First-principles data

## amorphous Al2O3 at 7.2 OH per nm² with surface O-MoO2Br* formed via O-H* + MoO2Br2 → O-MoO2Br* + HBr, H2 adsorbed, 1.11 nm² cell
ωB97M-V//r2SCAN+rVV10 results
remark: not checked against measurements; one patch of a glass that a learned potential made; the slab has a lower form
E_ads of the molecule (negative = bound): -0.13 eV

## clean Cu(111), (cyclopentadienyl)tris(dimethylamido)hafnium adsorbed on a full inhibitor layer of (dimethylamino)dimethyl(octyl)silane (bound by SiMe2(nOct)(NMe2) → SiC12H28N* + ½ H2; 1.3 per nm²), 1.48 nm² cell
rev-vdW-DF2//r2SCAN+rVV10 results
remark: not checked against measurements
E_ads of the molecule (negative = bound): -0.68 eV

## clean W(110), HfI4 adsorbed on a full inhibitor layer of aniline (bound by aniline → C6H6N* + ½ H2; 2.7 per nm²), 1.48 nm² cell
rev-vdW-DF2//r2SCAN+rVV10 results
remark: not checked against measurements
E_ads of the molecule (negative = bound): -0.75 eV

## Si(100)-(2×1), with one H on each dimer atom, carrying the product of Mo(MeCp)(CO)2(NO) → Mo(MeCp)(CO)(NO)* + CO, H2 adsorbed, 1.18 nm² cell
ωB97M-V//r2SCAN+rVV10 results
remark: not checked against measurements
E_ads of the molecule (negative = bound): -0.08 eV

## clean Ru(0001), bis(ethylcyclopentadienyl)ruthenium adsorbed on a full inhibitor layer of p-toluidine (bound by toluidine → C7H8N* + ½ H2; 1.9 per nm²), 1.57 nm² cell
r2SCAN+rVV10 results
remark: not checked against measurements
E_ads of the molecule (negative = bound): -0.88 eV

## pristine TiN(100), tricarbonyl(cycloheptatriene)molybdenum adsorbed on a full inhibitor layer of ethanol (bound by EtOH → C2H5O* + ½ H2; 6.7 per nm²), 1.78 nm² cell
rev-vdW-DF2//r2SCAN+rVV10 results
remark: not checked against measurements; its electronic state is in doubt
E_ads of the molecule (negative = bound): -0.41 eV

## amorphous HfO2 surface bearing 6.7 OH groups per nm², (cyclopentadienyl)trimethoxohafnium adsorbed on a full inhibitor layer of acetic acid (bound by AcOH + OH* → C2H3O2* + H2O; 6.7 per nm²), 1.19 nm² cell
r2SCAN+rVV10 results
remark: not checked against measurements; one patch of a glass that a learned potential made
E_ads of the molecule (negative = bound): -0.91 eV

## dried non-crystalline SiO2 featuring exposed, strained Si sites and free OH groups at an areal density of 1.4 nm⁻², bis(ethylcyclopentadienyl)ruthenium adsorbed on a full inhibitor layer of aniline (bound by aniline → C6H6N* + H*; 1.4 per nm²), less one molecule per cell,, 1.45 nm² cell
r2SCAN+rVV10 results
remark: not checked against measurements; crowded by its periodic images; one patch of a glass that a learned potential made; the slab has a lower form
E_ads of the molecule (negative = bound): -1.11 eV

## clean Mo(110), Si(NCO)4 adsorbed on a full inhibitor layer of butanethiol (bound by BuSH → C4H9S* + ½ H2; 5.9 per nm²), 1.54 nm² cell
rev-vdW-DF2//r2SCAN+rVV10 results
remark: not checked against measurements; its electronic state is in doubt
E_ads of the molecule (negative = bound): -0.40 eV

## clean Ir(111), HfCl4 adsorbed on a full inhibitor layer of butanethiol (bound by BuSH → C4H9S* + ½ H2; 5.7 per nm²), less one molecule per cell,, 1.59 nm² cell
r2SCAN+rVV10 results
remark: not checked against measurements
E_ads of the molecule (negative = bound): -1.06 eV

## amorphous MoO3 with 4.1 OH/nm² (model of the native oxide on Mo), H2O adsorbed on a full inhibitor layer of ethanol (bound by EtOH + OH* → C2H5O* + H2O; 3.4 per nm²), 1.46 nm² cell
HSE06-D3(BJ)//r2SCAN+rVV10 results
remark: r2SCAN+rVV10 missed its lab check on layers' densities and losses; one patch of a glass that a learned potential made
E_ads of the molecule (negative = bound): -0.07 eV

## wurtzite-type CoO(0001) surface with a bridging OH coverage of 5.7 nm⁻² (model of the native oxide of Co), H2 adsorbed on a full inhibitor layer of ethanol (bound by EtOH + OH* → C2H5O* + H2O; 5.7 per nm²), 1.40 nm² cell
optB88-vdW//r2SCAN+rVV10 results
remark: r2SCAN+rVV10 missed its lab check on layers' densities and losses; includes a rearrangement of the surface; the reference surface relaxed to a lower form; this method nearly closes the oxide's gap
E_ads of the molecule (negative = bound): -0.07 eV

## pristine NiSi(010) in the Pnma setting, where b is the smallest lattice parameter, bis(ethylcyclopentadienyl)ruthenium adsorbed on a full inhibitor layer of butanethiol (bound by BuSH → C4H9S* + H*; 4.4 per nm²), 1.13 nm² cell
optB88-vdW//r2SCAN+rVV10 results
remark: not checked against measurements; the slab has a lower form
E_ads of the molecule (negative = bound): -1.06 eV

## amorphous WO3, OH coverage 4.1 nm⁻² (native WOx model), MoCl5 adsorbed on a full inhibitor layer of ethanol (bound by EtOH + OH* → C2H5O* + H2O; 3.4 per nm²), less one molecule per cell,, 1.46 nm² cell
rev-vdW-DF2//r2SCAN+rVV10 results
remark: not checked against measurements; one patch of a glass that a learned potential made
E_ads of the molecule (negative = bound): -0.86 eV

## Si-OH/Ge-H-terminated Si0.5Ge0.5(100), every dimer having OH on its Si and H on its Ge, on alternate sides of the row, MoCl5 adsorbed on a full inhibitor layer of (dimethylamino)trimethylsilane (bound by SiMe3(NMe2) + H* → SiC3H9* + C2H7N; 3.3 per nm²), 1.22 nm² cell
r2SCAN+rVV10 results
remark: not checked against measurements; one random arrangement of the alloy
E_ads of the molecule (negative = bound): -0.75 eV

## hydroxylated monoclinic ZrO2(-111) (4.5 bridging OH per nm²) bearing the product of O-H* + MoOCl4 → O-MoOCl3* + HCl, H2 adsorbed, 1.33 nm² cell
r2SCAN+rVV10 results
remark: not checked against measurements
E_ads of the molecule (negative = bound): -0.19 eV

## hydroxylated wurtzite ZnO(0001), with 5.6 bridging OH per nm², (cyclopentadienyl)tris(dimethylamido)hafnium adsorbed, 1.08 nm² cell
rev-vdW-DF2//r2SCAN+rVV10 results
remark: not checked against measurements; a lower, reacted state exists; includes a rearrangement of the surface; the adsorbed molecule has a nearly broken bond; the polar slab has an unscreened field
E_ads of the molecule (negative = bound): -1.85 eV

## bare TaN(100), cubic phase, distorted, MoO2Cl2 adsorbed on a full inhibitor layer of bis(dimethylamino)dimethylsilane (bound by SiMe2(NMe2)2 → SiC4H12N* + C2H6N*; 1.3 per nm²), 1.54 nm² cell
r2SCAN+rVV10 results
remark: not checked against measurements; includes a rearrangement of the surface; its electronic state is in doubt; the ideal slab's distortion is peculiar to this cell
E_ads of the molecule (negative = bound): -5.42 eV